Simulation summary

Task: estimate the hybrid DFT (HSE06) result for monoclinic Sr2Lu2Cu2Se3S3 (Cm, #8).
Answer: theoretical E_g 2.10 eV

Task: estimate the HISS result for hexagonal YNi3Ag2 (P6/mmm, #191).
Answer: theoretical E_g 0.00 eV

Q: What does hybrid DFT (HSE06) give for monoclinic Sn3SiO8 (C2, #5)?
A: The theoretical E_g is 4.35 eV.

Task: estimate the TASK result for SnInPSe (P3m1).
Answer: theoretical E_g 0.89 eV

Q: What does hybrid DFT (HSE06) give for cubic CaMnCr4Se8 (F-43m, #216) (uniaxially strained by -0.5% along [111])?
A: The theoretical E_g is 1.32 eV.

Q: What does evGW@r²SCAN give for monoclinic CaSbO2Cl (P2_1/m, #11) (+1% (001) biaxial strain)?
A: The theoretical E_g is 5.66 eV.

Task: estimate the vdW-DF2 result for tetragonal RuPtGa2 (P4/mmm, #123).
Answer: theoretical E_g 0.00 eV

Task: estimate the HSEsol result for trigonal MnNi3Ga2 (P-3m1, #164).
Answer: theoretical E_g 0.00 eV

Q: What does hybrid DFT (HSE06) give for orthorhombic BaMgZnSe3 (Cmcm, #63)?
A: The theoretical E_g is 2.80 eV.

Q: What does hybrid DFT (HSE06) give for BeHg4Se5 (I-4)?
A: The theoretical E_g is 0.59 eV.

Q: What does MS0 give for hexagonal Mg2TaAlB8 (P6/mmm, #191)?
A: The theoretical E_g is 0.00 eV.

Q: What does optB88-vdW give for monoclinic AuGeAs2 (C2/m, #12) (+0.75% (010) biaxial strain)?
A: The theoretical E_g is 0.00 eV.